tetragonal TiW2O6 (space group P-421m)
functional: r2SCAN+U
largest site-resolved magnetic moment: 1.01 Bohr magnetons
magnetic polarization J: 0.00 T
magnitude of the spin polarisation P at the Fermi energy: 0.00 %